DFT results

Formula	Symmetry	Method	V_zz at the Pt nucleus [×10²¹ V/m²]	EFG asymmetry parameter η at the Pt site
MgPt2Zn2	C2/m, #12	DFT-r2SCAN	-10.9	0.20